Calculated properties

## Sr2CoC4 (P-1)
r2SCAN results
mean Bader charge (Sr): 1.48 e
mean Bader charge (Co): 0.51 e
mean Bader charge (C): -0.87 e

## Li3VO4 (Pmn21)
r2SCAN results
mean electron effective mass: 18.00 electron masses

## CaF8Na2Nb (I-4m2, No. 119)
r2SCAN results
electron density of states mass: 7.7 m_e
effective density of conduction states at 300 K: 5.4e+20 per cm³
distance to the next conduction band of its spin: 2.35 eV
distance to the conduction bottom of the other spin: 0.62 eV
hole mass: 27 m_e
hole density of states mass: 16 m_e

## CrRu3P2 (Pmc21)
r2SCAN results
resistivity times mean free path along worst axis: 49.2 ×10⁻¹⁶ Ω m²